Simulation summary

In2AlPSb2 (space group P3m1) by DFT-PBEsol => bulk modulus 51 GPa
(010) SiGe2N4 surface (space group P2_1/m), t_film = 4.5 Å by HSE06@PBE => electron affinity 5.09 eV
NaSn2As2 (space group R-3m), point defect Pb_As, 1 out of 14 by DFT-PBE => density of states within about 0.4 eV of the Fermi level 0.269 states/eV per atom
ScInAlN3 (space group P3m1), neutral point defect In_Al, 24-atom supercell, referenced to the pure elements by DFT-PBEsol => formation energy 3.24 eV
TiHfCN (space group R3m), neutral point defect v_Hf, 28-atom supercell, referenced to the pure elements by DFT-PBE => formation energy 5.20 eV
massicot (PbO), nanosheet, 1L by PBE+D3 => hole mass (harmonic mean over directions) 1.340 m_e
CoCuGe2 (space group Pmn21), (100) surface, 7.1 Å film by DFT-PBE => mean distance to the nearest neighbour 2.350 Å, distance between the film's outermost nuclei 5.351 Å, shortest distance between two atoms 2.308 Å
ordered InTe0.25Se0.25S0.5 (space group Cm), nanosheet, 1L by PBE0@PBE => computed band gap 2.81 eV
W2MoReS8 (space group Pmm2) by rev-vdW-DF2 => density of states within about 0.4 eV of the Fermi level 0.245 states/eV per atom
(001) Al4GeO8 surface (space group C2/m), t_film = 15.2 Å by DFT-PBE => surface energy 1.41 J/m²
ordered SnS1.75Se0.25 (space group Cm), nanosheet, 1L by PBE+D3(BJ) => mean distance to the nearest neighbour 2.591 Å, height between the outermost atoms 3.187 Å, lattice constant a 3.685 Å, lattice constant b 12.75 Å
(001) NaLuO2 surface (space group I4_1/amd), t_film = 5.0 Å by MACE-MPA-0+D3(BJ) (machine-learned potential) => surface energy 1.29 J/m²
(001) ordered Ge0.5Si0.5O2 surface (space group P2/c), t_film = 9.3 Å by DFT (r2SCAN) => electron affinity 4.08 eV
10H-PbI2 (space group P3m1), sheet, 1 layer by PET-OMat-S+D3(BJ) (machine-learned potential) => cleavage energy 0.19 J/m²
Cd4SeS2Te (space group Pm) by PET-OMat-S (machine-learned potential) => volume 29.5 Å³ per atom
ordered MgGe0.5Si0.5N2 (space group Pc), neutral point defect v_Mg (site 1 of 2), 32 atoms/cell by DFT (LDA) => net spin moment of the cell 2 μB, largest spin moment on one atom 0.453 μB